Calculated properties

Task: estimate the r²SCAN with hybrid band edges result for the GaN–a-Ti<sub>0.9</sub>Mg<sub>0.1</sub>O<sub>1.9</sub> interface (remark: a learned potential made the glass; this method missed its lab check).
Answer: hole injection barrier 1.009 eV

Task: estimate the r²SCAN with hybrid band edges result for the GaN–a-Ti<sub>0.9</sub>B<sub>0.1</sub>O<sub>1.19</sub>N<sub>0.51</sub> interface (remark: a learned potential made the glass; this method missed its lab check).
Answer: hole injection barrier -0.091 eV